First-principles data

Crystal, Symmetry, System, Theory, Remark, Result, measured
half-Heusler ScAuSn(110) surface, -, 11.5 Å thick film, MACE-MPA-0+D3(BJ) (machine-learned potential), -, surface formation energy 1.47 J/m2, -
4H-silicon carbide(10-10) surface, -, H-capped slab of thickness 10.7 Å, GGA-PBEsol, -, electron affinity (EA) 2.53 eV, -
intermetallic Al2FeCo3, "P-3m1, trigonal", -, MACE-MPA-0 (machine-learned potential), -, Hill-averaged shear modulus G_H 100.3 GPa; aggregate Young's modulus Y (VRH) 256.2 GPa; Γ-point frequency of the computational cell's topmost phonon branch 328.9 1/cm; mixing energy relative to FeCo and AlCo in the Pm-3m structure 21.25 meV per atom, -
periclase (magnesia), -, -, GGA-PBEsol, -, Hill-averaged shear modulus G_H 127.6 GPa; aggregate Young's modulus Y (VRH) 303.0 GPa; elastic constant C11 300.5 GPa; elastic constant C12 91.70 GPa; elastic constant C44 146.0 GPa; ν (Hill average) 0.187, "shear modulus = 131 GPa (periclase, 298 K, VRH aggregate from single-crystal moduli), Young's modulus = 310 GPa (ceramic, 298 K), C11 = 297.08 GPa (single crystal, 298 K), C12 = 95.08 GPa (NaCl type, single crystal, 298 K), C44 = 156.13 GPa (single crystal, 298 K), Poisson's ratio = 0.18 (rock salt, 293 K)"
ordered Hf0.75Zr0.25N, "P4/mmm, tetragonal", -, AM05, -, average DOS within approximately ±0.4 eV of the Fermi level 0.307 states/eV per atom, -
intermetallic WMo2, "P-3m1, trigonal", "Zr_W, site fraction 1/9", SevenNet-0 (machine-learned potential), -, substitution energy E_sub 0.10 eV, -
intermetallic AuAg3, "R-3m, rhombohedral", -, EAM (force field), -, cell volume per atom 16.9 Å3/atom, -
Li2TaNbO6, C2, -, revPBE, -, directional harmonic mean hole mass ⟨1/m_h*⟩⁻¹ 1.706 m0, -
TiTaSi4, F222, "Al substituting for Si (14-fold site), 1 in 24", GGA-PBEsol, -, substitution energy E_sub 0.35 eV, -
nickel monosilicide (NiSi), "Pmmn, orthorhombic", "(010) surface plane, 14.7 Å thick film", GGA-PBE, -, mean distance to the closest neighbouring atom 2.334 Å; slab thickness d between the centres of the outermost atoms 13.13 Å; separation of the closest pair of atoms 2.278 Å, -
ordered Hf0.875Zr0.125N, "P-6m2, hexagonal", "C_N (site 4 of 4), C doping level: 12.5%", GGA-PBEsol, -, average DOS within approximately ±0.4 eV of the Fermi level 0.238 states/eV per atom, -
hafnium zirconium nitride (HfZr2N3), "Immm, orthorhombic", -, GGA-PBEsol, -, average DOS within approximately ±0.2 eV of the Fermi level 0.316 states/eV per atom, -
Bi2Sb2SeSTe4, -, two-dimensional structure, DFT-LDA, doubtful: it includes the strain energy of another functional's geometry, formation enthalpy -0.17 eV per atom, -
intermetallic AgAl4(100) surface, "C2/m, monoclinic", 4.1 Å thick film, DFT-LDA, doubtful: it includes the strain energy of another functional's geometry, surface formation energy 1.19 J/m2, -
SnGeSSe3, -, sheet, GGA-PBE, doubtful, electron affinity (EA) 5.44 eV, -
ordered Ta0.5Nb0.5N, "Imm2, orthorhombic", "neutral V_Nb, supercell of 32 atoms", DFT-LDA, -, average DOS within approximately ±0.4 eV of the Fermi level 0.227 states/eV per atom, -